DFT results

Compound; System; Functional; Result
first transition state in the aqueous cleavage of the Si-P bond of SiH2(OH)-PH2 (a cluster model of phosphorus-doped silicon) by OH⁻ with N(CH3)4⁺; "3 further explicit waters, etchant at 1 mol/L, its parts already together, associative path; at this point: Si-O forms and H transfer"; ωB97M-V/SMD//B3LYP-D4; "WBI(Si–P_leaving) 0.93; partial charge on the central Si from IAO population analysis 0.99 e; IAO charge on the leaving P -0.19 e; Si-O Wiberg bond order (forming bond) 0.15"
second transition state in the aqueous cleavage of the Si-P bond of Si(OH)3-PH2 (a cluster model of phosphorus-doped silicon) by F⁻; "3 further explicit waters, etchant at 1 mol/L, associative path; at this point: Si-P breaks"; ωB97M-V/SMD//B3LYP-D4; "WBI(Si–P_leaving) 0.31; partial charge on the central Si from IAO population analysis 1.87 e; IAO charge on the leaving P -0.56 e"